compound & symmetry & case & method & remark & result \\
\hline
NH2/NH-terminated β-Si3N4(0001) (6.0 NH2 nm⁻², 6.0 NH nm⁻²) & - & band of the symmetric N-C stretch of CH3 bonded to N (mixed with the rock of CH3 bonded to N; one mode per cell) at the reacting site after the step N-H* + SiMe3(NMe2) → N-SiMe2(NMe2)* + CH4, cell covering 1.5 square nanometres & GGA-PBEsol & such values missed their lab check in r2SCAN+rVV10; the product may have lower forms & harmonic wavenumber 979 cm-1 \\
(-111)-oriented monoclinic HfO2 after surface hydroxylation (2.3 × 10¹⁴ terminal and 2.3 × 10¹⁴ bridging OH groups/cm²) & - & Ta atom (in Cl4Ta; bonded to 4 Cl, and to 2 O of the surface) of the adsorbed product of the step O-H* + TaCl5 → O-TaCl4* + HCl, coverage 0.76 × 10¹⁴ cm⁻² & r2SCAN+rVV10 & the product may have lower forms & shortest bond length Ta-Cl 2.32 Å; longest bond length Ta-Cl 2.49 Å; shortest bond length Ta-O (to the surface) 1.81 Å; longest bond length Ta-O (to the surface) 2.10 Å; height above the adsorbate-free surface's top heavy atom 1.0 Å \\
OH-terminated α-Al2O3(0001) with 15.3 bridging OH nm⁻² & - & band of the O-H stretch of OH bonded to two Al (one mode per cell) at the reacting site after the step O-H* + O-MoF5* → (O)2MoF4* + HF (earlier: MoF6 binds at O-H and loses F as HF), cell covering 1.4 square nanometres & r2SCAN+rVV10 & not checked against measurements; the product may have lower forms & infrared intensity (per cell, field normal to the surface) 17 km/mol \\
substrate-free alpha-Ga2O3 film (R-3c corundum) with (0001) orientation and 4 layers of cations & - & Miller indices referred to a 5.0 × 5.0 × 13.4 Å cell, clean surface & HSE06 on r2SCAN+rVV10 geometries & not checked against measurements; the k-mesh can miss a band edge & electron affinity (from the bulk band edge, mean of both faces) 3.15 eV \\
the aqueous cleavage of the Si-O bond of Si(CH3)3-OSi(OH)3 (a cluster model of a silylated oxide or low-k film) by HF with acetic acid & - & 3 further explicit waters, etchant at 1 mol/L, its parts already together, associative path & B3LYP-D4/C-PCM & this method missed its lab check & Gibbs energy rise at 25 °C (between the two points that set ωB97M-V's barrier) 98.9 kJ/mol \\
B–H bond cleavage in adsorbed BH on Ru(0001), leaving B* and H* & - & - & r2SCAN+rVV10//rev-vdW-DF2 & not checked against measurements & reaction energy (each species adsorbed separately) -0.19 eV \\
two-atom system of uncharged B and Rh in free space & - & Φ = V/VC, with VC the bare-nucleus Coulomb repulsion, lowest electronic state found & scalar-relativistic r2SCAN & not checked against measurements & screening function (0.125 Å apart) 0.398; screening function (0.15 Å apart) 0.345; screening function (0.2 Å apart) 0.272; screening function (0.25 Å apart) 0.218; screening function (0.3 Å apart) 0.172; screening function (0.35 Å apart) 0.137 \\
Gd-doped monoclinic HfO2 (P21/c) with Gd on 12.5% of cation sites and charge-compensating vacancies on 3.12% of O sites & - & epitaxially strained to the (001) plane of the polar phase at -2% biaxial strain, in its own lowest-energy orientation, single Hf28Gd4O62 SQS & r²SCAN & not checked against measurements & mean static permittivity (at fixed strain) 17.0; static permittivity normal to the film (at fixed strain, with its long axis along the film's normal and its twofold axis in the film's plane) 15.3; mean optical permittivity 4.49; lowest principal static permittivity (at fixed strain) 14.9; middle principal static permittivity (at fixed strain) 17.7; highest principal static permittivity (at fixed strain) 18.5 \\
H-covered Ge(001)-2×1 & - & reaction H* + H* → H2(g) (recombinative desorption) at the two atoms of one dimer (Ge-H and Si-H), 2.56 nm² cell & HSE06-D3(BJ)//r2SCAN+rVV10 & not checked against measurements; other bonds change too; the surface rearranged as it relaxed & reaction energy (to the separated products) 1.74 eV; reaction energy (to the adsorbed products, before desorption) 1.66 eV; desorption energy of the gaseous product 0.08 eV \\
fcc Rh(111) surface with one C adatom per surface cell & - & periodic surface cell of 100 Å² & r2SCAN + Boltzmann transport & this method missed its lab check & diffuseness 1 - p of electron scattering (share of drift momentum lost, 0 if specular) 0.784; added resistivity times thickness per surface of a thick film 4.06 μΩ cm nm; diffuse-scattering cross-section per defect 15.0 Å²; rise in resistivity times thickness over the clean surface's, scaled to one defect per nm² 0.78 μΩ cm nm \\
α-quartz SiO2 & P3221 & F interstitial next to B at the Si position, charge -1, spin 1/2, about C1 symmetry, nucleus: Si with 1 F at 1.64 Å and 4 O at 1.64 to 1.85 Å, 1.66 Å from the atom with the most spin & DD-PBE0 on HSE06 geometries & - & net spin on the atom (in its Voronoi cell) -0.017 electrons \\
bare Ge(001)-(2×1) surface, biaxial strain −1.5% & - & reaction Ge2H6(g) → GeH3* + GeH3* (dissociative adsorption; the two halves go to facing atoms of two dimer rows) at whichever two nearby dimer atoms give the lowest path (bare Ge and bare Ge), cell cross-section 2.48 nm² parallel to the surface & transition-state theory on RPBE//r2SCAN+rVV10 & r2SCAN+rVV10 missed its lab check on barriers; a lower path may exist & log10 of the rate of crossing the barrier in s⁻¹ (from the gas at 1 Torr, per free site, 300 °C) -8.0; log10 of the rate of crossing the barrier in s⁻¹ (from the gas at 1 Torr, per free site, 400 °C) -6.6; log10 of the rate of crossing the barrier in s⁻¹ (from the gas at 1 Torr, per free site, 500 °C) -5.5 \\
the aqueous cleavage of the Ge-Si bond of GeH(SiH3)F-SiH3 (a cluster model of SiGe) by OH⁻ & - & 3 further explicit waters, etchant at 1 mol/L, associative path & ωB97M-V/SMD//B3LYP-D4 & this method missed its lab check & electronic energy of the reactant complex relative to the separated reactants -29.4 kJ/mol; electronic energy of the first transition state relative to the separated reactants (Ge-O forms and 2 H transfers) -20.4 kJ/mol; electronic energy of the first intermediate relative to the separated reactants (adduct) -83.0 kJ/mol; electronic energy of the second intermediate relative to the separated reactants (with the bond broken and a new group on the center) 18.4 kJ/mol; electronic energy of the third transition state relative to the separated reactants (H transfer) 45.0 kJ/mol; electronic energy of the product complex relative to the separated reactants -93.7 kJ/mol \\
atomic Br adsorbed on Si/Ti-terminated C54-TiSi2(131) (axes a < b < c) & - & - & optB88-vdW//rev-vdW-DF2 & the same calculation in rev-vdW-DF2 missed its lab check & adsorption energy (negative if bound) -3.81 eV; formation energy (against HBr(g) and H2(g)) -2.19 eV \\
molybdenum (110) surface, bare before adsorption, with 7.2 × 10¹⁴ H atoms/cm² adsorbed & - & simulation cell with a 0.84 nm² cross-section parallel to the surface & r2SCAN+rVV10 & - & number of broken back bonds in the cell 0.0 \\
an adlayer of atomic F on Al-terminated Al3Ta(110) & - & 1.4 nm² cell & r2SCAN+rVV10//rev-vdW-DF2 & not checked against measurements; the surface itself rearranges & mean formation energy per adsorbate (10.8 per nm², against F2(g)) -4.57 eV \\
AlMe2(OiPr) adsorbed on bare MgO(100) & - & not dissociated, surface concentration 0.71E14 cm-2 & r2SCAN+rVV10 & - & net Bader charge on the adsorbate -0.08 e; vacuum level shift on adsorption 0.24 eV \\
HF-induced splitting of Sn(OH)3-OSn(OH)3 (SnO2 model cluster) at its Sn–O bond under aqueous conditions & - & no further explicit waters, etchant at 1 mol/L, a path on which the metal first binds the new group & ωB97M-V/C-PCM//B3LYP-D4 & this method missed its lab check; includes the metal's uptake of water; the metal may hold too few waters; forms with a further bridge, which can be much lower, were left out & Gibbs energy of the reactant complex relative to the separated reactants (25 °C) 3.6 kJ/mol; Gibbs energy of the first intermediate relative to the separated reactants (with the bond whole and a new group other than water on the metal, 25 °C) -55.1 kJ/mol; Gibbs energy of the second transition state relative to the separated reactants (H transfer, 25 °C) 11.3 kJ/mol; Gibbs energy of the second intermediate relative to the separated reactants (with the bond whole and a new group other than water on the metal, 25 °C) -45.3 kJ/mol; Gibbs energy of the third transition state relative to the separated reactants (Sn-O breaks, 25 °C) 2.6 kJ/mol; Gibbs energy of the product complex relative to the separated reactants (25 °C) 7.5 kJ/mol \\
low-density non-crystalline InGaZnO4 (mass density 4.75 g/cm³) & - & Ga atom (neighbours O at 1.81, 1.84 and 1.85 Å; H at 1.82 Å; nearest metal Zn at 3.17 Å; 1.82 Å from the defect) with the most spin in its sphere at an O vacancy holding two H (charge +1; as H2; the missing O was bonded to 2 In, 1 Ga and 1 Zn; nearest metals Zn at 2.2 Å, Ga at 2.3 Å, In at 2.6 Å, In at 2.6 Å and Ga at 3.2 Å) & r²SCAN & a learned potential made the glass; this form is never the stable one in HSE06 & net s spin on the atom (in its PAW sphere) 0.076 electrons; net p spin on the atom (in its PAW sphere) 0.104 electrons; net d spin on the atom (in its PAW sphere) 0.010 electrons \\
clean (100) surface of TiN & - & bis(cyclopentadienyl)dihydridomolybdenum adsorbed on a full inhibitor layer of aniline (bound by aniline → C6H6N* + ½ H2; 4.5 per nm²), less one molecule per cell,, cell footprint 1.78 nm² & r2SCAN+rVV10 & - & shortest distance from the molecule's C to the surface's Ti 2.69 Å; height of the precursor's Mo above the undisturbed layer's top heavy atom -1.0 Å; net Bader charge of the adsorbed molecule 0.01 e \\
gas-phase dissociative ionization e⁻ + Ir(acac) → Ir⁺ + acac + 2 e⁻ & - & acac: acetylacetonato & B2GP-PLYP-D3(BJ)//ωB97X-D3(BJ) & not checked against measurements; includes a large, rough spin-orbit shift; a ground state's spin is unsure & thermochemical threshold energy at 0 K 12.18 eV \\
HfN & Fm-3m & vacancy-assisted Zn migration, on the Hf sublattice, in a pair with one Hf vacancy & RPBE on r2SCAN geometries & not checked against measurements; activation energies built on it missed their lab check & migration barrier (in all three dimensions) 3.52 eV; top of the highest hop in which the guest moves (above the lowest guest-vacancy pair) 0.45 eV \\
substitutional fluorine impurity (F_O) in an amorphous oxide of In and Zn in the atomic ratio 2:1 & - & at the oxygen site with four indium nearest neighbours at 2.05, 2.10, 2.20 and 2.34 Å prior to defect formation & HISS & a learned potential made the glass; not checked against measurements; one site in one model & reaction energy of filling the O vacancy (negative if favourable) (from ½F2, charge 0 when empty and +1 when filled, Fermi level at the conduction band minimum) -5.48 eV; reaction energy of filling the O vacancy (negative if favourable) (from ½F2, charge +2 when empty and +1 when filled, Fermi level at the conduction band minimum) -4.15 eV \\
gas-phase reaction Se(OiPr)2 + NH3 → Se(NH2)(OiPr) + iPrOH & - & - & ωB97M-V & - & magnitude of the transition state's imaginary frequency 278 cm-1; N-H distance in the transition state (breaking bond) 1.529 Å; Se-O distance in the transition state (breaking bond) 2.054 Å; O-H distance in the transition state (forming bond) 1.046 Å; Se-N distance in the transition state (forming bond) 2.082 Å \\
gas-phase reaction AlMeCl2(thf) → AlMeCl2 + THF & - & thf: tetrahydrofuran & a collision-limit estimate on ωB97M-V//PBE0-D3(BJ) & not checked against measurements & log10 of an upper bound on the high-pressure rate constant in s⁻¹ (200 °C) 4.1; log10 of an upper bound on the high-pressure rate constant in s⁻¹ (300 °C) 6.6; log10 of an upper bound on the high-pressure rate constant in s⁻¹ (400 °C) 8.4 \\
Cl-atom loss on electron ionization of gaseous GeFCl3 (products: GeFCl2⁺ + Cl + 2 e⁻) & - & - & B2GP-PLYP-D3(BJ)//ωB97X-D3(BJ) & not checked against measurements & thermochemical threshold energy at 0 K 12.69 eV \\
unsupported 5-cation-layer ZrO2 (101) slab cleaved from the monoclinic P21/c phase & - & no adsorbates & one-shot HSE06 on r2SCAN+rVV10 orbitals and geometries & not checked against measurements & surface energy (mean of both faces) 1.56 J/m2; energy relative to the bulk monoclinic (P21/c) phase 806.9 meV per cation \\
AlMe2Cl adsorbed on bare rutile GeO2(110) & - & coverage 0.93 per nm², reacted: split into AlCH3Cl (on O) and CH3 (on Ge), 1 Al-C bond opened & RPBE-D3//r2SCAN+rVV10 & not checked against measurements; depends on the slab's thickness; counts from the monomer, though the vapour can be largely dimers; other products may be lower & reactive adsorption energy from the gas (negative if exothermic) -3.43 eV \\
antipolar o-Hf0.5Zr0.5O2 (Pbca) with Ce substituted at 9.38% of the cation sites & - & cell and ions relaxed to zero stress, single Zr15Hf14Ce3O64 SQS cell & LDA & not checked against measurements & energy relative to the polar Pca21 phase -9.8 meV per formula unit \\
tetragonal (P42/nmc) Hf0.5Zr0.5O2 with La on 6.25% of the cation sites, Si on 3.12% of the cation sites and compensating vacancies on 1.56% of the O sites & - & stress-free, one quasi-random Zr15Hf14La2SiO63 cell & HSE06 & not checked against measurements; the tetragonal cell is distorted, and is tetragonal only on average & shortest edge of the pseudocubic cell 5.113 Å; middle edge of the pseudocubic cell 5.114 Å; longest edge of the pseudocubic cell 5.191 Å \\
Ta5B6 & Cmmm & r2SCAN structure, axes a < c < b & LAK & - & ballistic conductance per area (across the (111) plane) 0.574 ×10¹⁵ S/m² \\
pristine (111) facet of Cu & - & ordered monolayer of the sulfonic acid C12H26O3S (R-SO3H → RSO3* + ½ H2, R = dodecyl), 1-molecule cell, 4.55 molecules/nm² & optB88-vdW on rev-vdW-DF2 geometries & not checked against measurements; noisy by about 0.05 eV & work function of the uncoated surface 5.09 eV \\